Simulation summary

formula, system, functional, remark, result
"Ir(111), with a quarter layer of O in fcc hollows (2×2)", "band of the bend of CH bonded to two C, Ir and Pt (mixed with the bend of CH bonded to two C and Pt; C-C stretch of CH bonded to two C and Pt; the 2nd highest in wavenumber of 4 such; one mode per cell) at the reacting site after the step Pt(MeCp)Me3 → C9H15Pt* + H* (Pt(MeCp)Me3 dissociates at a C-H bond of the ring's methyl), 1.0 nm² cell", DFT-PBEsol, not checked against measurements; the product may have lower forms, IR band intensity per simulation cell (electric field along the surface normal) 0.1 km/mol
adsorbate-free Si0.25Ge0.75(001)-2×1, "band of the rock of SiH2 bonded to C and Si (mixed with the motion of the slab's own bonds; one mode per cell) at the reacting site after the step SiH3CH3(g) → SiH2CH3* + H* (at the two atoms of one dimer (bare Si and bare Si)), 2.5 nm² cell", DFT-PBEsol, not checked against measurements; the product may have lower forms, IR band intensity per simulation cell (electric field along the surface normal) 0.2 km/mol
(0001)-oriented β-Si3N4 with 6.0 NH2 and 6.0 NH surface species per nm², "band of the N-H stretch of NH bonded to Hf and Si (one mode per cell) at the reacting site after the step N-H* + N-Hf(NH2)3* → (N)2Hf(NH2)2* + NH3 (earlier: HfCl4 binds at N-H and loses Cl as HCl, then NH3 replaces the grafted group's Cl with NH2, releasing HCl (three times)), 1.5 nm² cell", DFT-PBEsol, "not checked against measurements; the product may have lower forms; rough, from few k-points", "absolute IR intensity A per cell (E ∥ surface, both directions summed) 0.1 km/mol"
hydroxylated α-Al2O3(0001) (15.3 bridging OH/nm²), "band of the antisymmetric Hf-O stretch of O bonded to two Al and Hf (mixed with the skeletal bend at Al bonded to six O; one mode per cell) at the reacting site before the step O-H* + (O)2HfCl2* → (O)3HfCl* + HCl (earlier: HfCl4 binds at O-H and loses Cl as HCl, then the grafted group loses Cl as HCl to another O-H), 1.4 nm² cell", rev-vdW-DF2, "not checked against measurements; less sure, as it couples to atoms that were held", IR band intensity per simulation cell (electric field along the surface normal) 51 km/mol
bare (110)-oriented Mo, "band of the antisymmetric C-H stretch of CH3 bonded to N (2 modes per cell) at the reacting site before the step NMe2* → MeN=CH2* + H* (earlier: NMe2 is adsorbed alone), 1.1 nm² cell", DFT-PBEsol, not checked against measurements, IR band intensity per simulation cell (electric field along the surface normal) 1.5 km/mol
hydrogen-terminated silicon (100)-(2×1) with one hydrogen atom at each end of every dimer, "band of the bend of SiH bonded to three Si (6 modes per cell) at the reacting site before the step Si-H* + Hf(NEtMe)4 → Si-Hf(NEtMe)3* + HNEtMe, 1.2 nm² cell", rev-vdW-DF2, not checked against measurements, IR band intensity per simulation cell (electric field along the surface normal) 0.7 km/mol
amorphous SiO2 surface with 4.1 OH groups per nm², "band of the O-H stretch of hydrogen-bonded OH bonded to Si (the lower in wavenumber of 2 such; one mode per cell) at the reacting site before the step O-H* + SiMe3(NEt2) → O-SiMe2(NEt2)* + CH4, 1.5 nm² cell", r2SCAN+rVV10, "not checked against measurements; one small patch, and a learned potential made the glass", IR band intensity per simulation cell (electric field along the surface normal) 0.1 km/mol
bare (111)-oriented Rh, "band of the in-plane vibration of H bonded to three Rh (one mode per cell) at the reacting site before the step C5H5* + H* → CpH (earlier: CpH dissociates at a bond to H), 1.0 nm² cell", r2SCAN+rVV10, not checked against measurements, IR band intensity per simulation cell (electric field along the surface normal) 0.3 km/mol
"Ge(100)-(2×1):H,SH (one of each per dimer, SH at the same end of every dimer in a row)", "band of the skeletal bend at Mo bonded to Cl, two O and S (one mode per cell) at the reacting site after the step S-H* + MoO2Cl2 → S-MoO2Cl* + HCl, 1.3 nm² cell", DFT-PBEsol, not checked against measurements; the product may have lower forms, IR band intensity per simulation cell (electric field along the surface normal) 0.4 km/mol
"Ru(0001), with a quarter layer of O in hcp hollows (2×2)", "band of the Pt-C stretch of CH bonded to two C and Pt (mixed with the skeletal bend at CH bonded to two C and Pt; one mode per cell) at the reacting site after the step Pt(MeCp)Me3 → C9H15Pt* + H* (Pt(MeCp)Me3 dissociates at a C-H bond of the ring's methyl), 1.0 nm² cell", DFT-PBEsol, not checked against measurements; the product may have lower forms, IR band intensity per simulation cell (electric field along the surface normal) 0.6 km/mol
bare GaAs(110) surface, "band of the rock of CH3 bonded to Si (the highest in wavenumber of 3 such; 3 modes per cell) at the reacting site after the step SiMe3(NMe2) → SiMe3* + NMe2*, 1.4 nm² cell", DFT-PBEsol, "not checked against measurements; the product may have lower forms; rough, from few k-points", "absolute IR intensity A per cell (E ∥ surface, both directions summed) 410 km/mol"
amorphous InGaZnO4 surface with 6.9 OH groups per nm², "band of the Si-O stretch of O bonded to Ga and Si (one mode per cell) at the reacting site before the step O-SiH2(NEt2)* + H2O → O-SiH2(OH)* + HNEt2 (earlier: SiH2(NEt2)2 binds at O-H and loses NEt2 as HNEt2), 1.2 nm² cell", DFT-PBEsol, "not checked against measurements; one small patch, and a learned potential made the glass", IR band intensity per simulation cell (electric field along the surface normal) 14 km/mol
hydroxylated (0001) surface of wurtzite ZnO with 5.6 bridging OH groups per nm², "band of the Zn-O stretch of O bonded to Mo and Zn (2 modes per cell) at the reacting site after the step O-H* + MoO2Cl2 → O-MoO2Cl* + HCl, 1.1 nm² cell", r2SCAN+rVV10, not checked against measurements; the slab has an unscreened polarization field; the product may have lower forms, IR band intensity per simulation cell (electric field along the surface normal) 17 km/mol
bare (110)-oriented W, "band of the antisymmetric W-C stretch of C bonded to O and three W (mixed with the symmetric W-O stretch of O bonded to C and two W; the higher in wavenumber of 2 such; one mode per cell) at the reacting site after the step Mo(CO)6 → Mo(CO)5* + CO*, 1.1 nm² cell", rev-vdW-DF2, not checked against measurements; the product may have lower forms, IR band intensity per simulation cell (electric field along the surface normal) 0.4 km/mol
AlN(10-10) fully covered with Al–NH2 and N–H groups (one adsorbate per top-layer Al or N), "band of the N-H stretch of NH bonded to Al and Hf (one mode per cell) at the reacting site after the step N-H* + N-Hf(NH2)3* → (N)2Hf(NH2)2* + NH3 (earlier: HfCl4 binds at N-H and loses Cl as HCl, then NH3 replaces the grafted group's Cl with NH2, releasing HCl (three times)), 0.9 nm² cell", rev-vdW-DF2, not checked against measurements; the product may have lower forms, IR band intensity per simulation cell (electric field along the surface normal) 0.1 km/mol
"hydroxylated hexagonal La2O3(0001), with 10.0 OH per nm²", "band of the bend of OH bonded to three La (mixed with the antisymmetric La-O stretch of OH bonded to three La; the 6th highest in wavenumber of 6 such; 6 modes per cell), 1.2 nm² cell", DFT-PBEsol, not checked against measurements; one of several forms of this termination, IR band intensity per simulation cell (electric field along the surface normal) 15 km/mol